formula; space group; case; theory; formation energy [eV]
Na3Ba3PBi2; #157; neutral V_Ba, 27-atom simulation cell, with respect to the elemental phases; r2SCAN; 3.86